DFT results

Compound, Space group, Case, Functional, Remark, Result
NbTiO4(100) surface, "P-421m, #113", 7.2 Å thick film, GGA-PBE, doubtful, DOS within ~0.2 eV of EF 0.255 states/eV per atom
beta-Ni4Mo, -, -, GGA-PBE, -, DOS within ~0.2 eV of EF 1.066 states/eV per atom
NbTa2Ge4Si2(001) surface, "C222, #21", 6.7 Å thick film, GGA-PBE, -, DOS within ~0.2 eV of EF 1.048 states/eV per atom
Ni2HfSi2(100) surface, "I4/mmm, #139", 7.4 Å thick film, GGA-PBEsol, -, DOS within ~0.2 eV of EF 0.820 states/eV per atom
rock-salt ScSb, Fm-3m, "(001) surface, 11.8 Å film", GGA-PBE, -, DOS within ~0.2 eV of EF 0.176 states/eV per atom
Al3CuIr(11-20) surface, "P3m1, #156", 4.2 Å thick film, revPBE, -, DOS within ~0.2 eV of EF 0.614 states/eV per atom
Al5In, "C2/m, #12", -, LDA, -, DOS within ~0.2 eV of EF 0.417 states/eV per atom
face-centered cubic platinum, -, -, RPBE, -, DOS within ~0.2 eV of EF 1.769 states/eV per atom; Fermi-surface average of vF 4.343 10⁵ m/s
L12 NbRu3, Pm-3m, "(111) surface, 9.0 Å film", GGA-PBE, -, DOS within ~0.2 eV of EF 1.062 states/eV per atom
NbTa2Te6, "Cm, #8", -, GGA-PBE, -, DOS within ~0.2 eV of EF 0.391 states/eV per atom
HfZr, P-6m2, "(11-20) surface, 7.9 Å film", GGA-PBE, doubtful, DOS within ~0.2 eV of EF 0.895 states/eV per atom
hafnium mononitride(10-10) surface, "P63/mmc, #194", 8.1 Å thick film, r²SCAN, -, DOS within ~0.2 eV of EF 0.290 states/eV per atom
InBP2, "R3m, #160", -, GGA-PBEsol, -, DOS within ~0.2 eV of EF 0.099 states/eV per atom
FeB-type hafnium monosilicide, -, -, PW91, -, DOS within ~0.2 eV of EF 0.216 states/eV per atom
Heusler MnNi2Sb, Fm-3m, "(110) surface, 6.3 Å film", GGA-PBEsol, -, DOS within ~0.2 eV of EF 0.711 states/eV per atom; spin polarisation near the Fermi level -15.39 %; largest on-site spin moment 3.775 μB
AlCrB3(010) surface, "Cm, #8", 8.8 Å thick film, r²SCAN, doubtful, DOS within ~0.2 eV of EF 0.348 states/eV per atom
Ni2Fe(110) surface, "Pmmm, #47", 4.0 Å thick film, GGA-PBEsol, -, DOS within ~0.2 eV of EF 1.113 states/eV per atom; spin polarisation near the Fermi level -64.56 %; largest on-site spin moment 2.804 μB
AuCu3-type In3Sc, "Pm-3m, #221", -, revPBE, -, DOS within ~0.2 eV of EF 0.515 states/eV per atom
CrCS(100) surface, "Pmn21, #31", 5.8 Å thick film, GGA-PBEsol, doubtful, DOS within ~0.2 eV of EF 0.713 states/eV per atom
SrCuO2, Cmcm, "(001) surface, 5.9 Å film", GGA-PBEsol, -, DOS within ~0.2 eV of EF 0.723 states/eV per atom
NbWMoC3, Amm2, "(010) surface, 8.9 Å film", GGA-PBE, -, DOS within ~0.2 eV of EF 0.558 states/eV per atom
metallic rhodium(311) surface, "Fm-3m, #225", 4.6 Å thick film, BLYP, -, DOS within ~0.2 eV of EF 2.301 states/eV per atom
Al3Cu(010) surface, "R-3m, #166", 7.0 Å thick film, GGA-PBE, doubtful, DOS within ~0.2 eV of EF 0.350 states/eV per atom
V2CSi(11-20) surface, "R-3m, #166", 4.3 Å thick film, r²SCAN, -, DOS within ~0.2 eV of EF 0.490 states/eV per atom
Zn2CuNi(110) surface, "Pmmm, #47", 8.3 Å thick film, r²SCAN, doubtful, DOS within ~0.2 eV of EF 0.390 states/eV per atom
Pd2Co3(110) surface, "I4/mmm, #139", 3.7 Å thick film, GGA-PBE, -, DOS within ~0.2 eV of EF 1.235 states/eV per atom; spin polarisation near the Fermi level -78.68 %; largest on-site spin moment 2.044 μB
Al2Tl2AuCo(11-20) surface, "R-3m, #166", 8.4 Å thick film, r²SCAN, -, DOS within ~0.2 eV of EF 0.587 states/eV per atom
NiPtGe2(010) surface, "Pmn21, #31", 16.7 Å thick film, r²SCAN, -, DOS within ~0.2 eV of EF 0.396 states/eV per atom
InBi, P4/nmm, "(100) surface, 9.8 Å film", GGA-PBE, doubtful, DOS within ~0.2 eV of EF 0.405 states/eV per atom
AlGaTi2(110) surface, "Pmmm, #47", 9.3 Å thick film, WC, -, DOS within ~0.2 eV of EF 1.132 states/eV per atom
TiHfSi2(010) surface, "Pmc21, #26", 15.4 Å thick film, LDA, -, DOS within ~0.2 eV of EF 0.629 states/eV per atom
delta-titanium mononitride(001) surface, -, 6.3 Å thick film, GGA-PBEsol, -, DOS within ~0.2 eV of EF 0.388 states/eV per atom